According to DFT (PBEsol), Cd3AsCl2Br (Pm) has a mh* (harmonic average over directions) of 0.222 mₑ.
At the DFT (r2SCAN) level, SrGe2I6 (C2/m) (-2% biaxial strain in the (001) plane) (remark: doubtful) shows a mh* (harmonic average over directions) of 0.975 mₑ.
According to BEEF-vdW, InBi3STe5 (Cm) has a mh* (harmonic average over directions) of 1.048 mₑ.
At the mBJ level, double perovskite Ba2YSbO6 (+4.5% [110]/[001] shear strain) shows a mh* (harmonic average over directions) of 1.780 mₑ.
According to DFT (r2SCAN), Cs2PtTeO6 (P-3m1) (remark: doubtful) has a mh* (harmonic average over directions) of 6.038 mₑ.
According to GLLB-SC, CsK2InBr4 (I4/mmm) has a mh* (harmonic average over directions) of 0.577 mₑ.
According to DFT (r2SCAN), alpha-WSnO4 (+1.2% [010]/[001] shear strain) has a mh* (harmonic average over directions) of 1.822 mₑ, an E_strain of 0.413 meV atom⁻¹ and a shear stress component of 0.789 GPa.
At the DFT-LDA level, LiH3O2 (C2/m) (remark: doubtful) shows a mh* (harmonic average over directions) of 2.683 mₑ.
According to HLE17, ordered Ga0.4Al0.6As0.2Sb0.8 (Cm) (+2% [010] uniaxial strain, lateral dimensions fixed) has a mh* (harmonic average over directions) of 0.121 mₑ.
At the DFT-LDA level, SnHg3S4 (P-43m) shows a mh* (harmonic average over directions) of 0.915 mₑ.
According to LAK, MgAs2 (Cmce) has a mh* (harmonic average over directions) of 0.794 mₑ.
At the DFT (PBEsol) level, Sc3In2Ga2N7 (R3m) shows a mh* (harmonic average over directions) of 0.675 mₑ.
According to DFT (r2SCAN), Cd6S5Te (R3) (-0.5% uniaxial strain along [1-100]) has a mh* (harmonic average over directions) of 0.427 mₑ, an E_strain of 0.136 meV atom⁻¹ and a uniaxial stress σ (positive in tension) of -0.232 GPa.
According to DFT (PBEsol), Na2LiSbSe4 (I-4) has a mh* (harmonic average over directions) of 0.939 mₑ.
According to optPBE-vdW, C10H4F2O2Se (Pnma) has a mh* (harmonic average over directions) of 5.875 mₑ.
According to WC, LiAg2InCl6 (R3) has a mh* (harmonic average over directions) of 3.167 mₑ.
At the LAK level, monoclinic ZrO2 (P21/c) (remark: doubtful) shows a mh* (harmonic average over directions) of 2.569 mₑ.
At the DFT-LDA level, SrS3 (Aea2) (-2.4% biaxial strain in the (001) plane) shows a mh* (harmonic average over directions) of 0.593 mₑ, an E_strain of 6.298 meV atom⁻¹ and a mean biaxial stress (tension positive) of -1.784 GPa.
According to DFT-LDA, CaK2Se2 (P-3m1) ((10-10) in-plane biaxial strain of +1.6%, no out-of-plane cell relaxation) (remark: doubtful) has a mh* (harmonic average over directions) of 2.168 mₑ.
At the hybrid DFT (HSE06) level, Bi3NbO7 (C2221) (remark: doubtful) shows a mh* (harmonic average over directions) of 1.209 mₑ.
At the DFT (PBEsol) level, Sr3AsClBr2 (P4/mmm) ((001) in-plane biaxial strain of +1%, no out-of-plane cell relaxation) shows a mh* (harmonic average over directions) of 0.355 mₑ, an E_strain of 1.863 meV atom⁻¹ and a mean biaxial stress (tension positive) of 0.852 GPa.
According to hybrid DFT (HSE06), NaMg2AlSeS3 (Cm) (under biaxial strain of +2% in the (010) plane) (remark: doubtful) has a mh* (harmonic average over directions) of 1.792 mₑ.
At the SG4 level, C6H7NO3 (P21/m) (remark: doubtful) shows a mh* (harmonic average over directions) of 3.127 mₑ.
According to DFT-LDA, CHF3 (P63) (3 GPa) (remark: doubtful) has a mh* (harmonic average over directions) of 6.913 mₑ.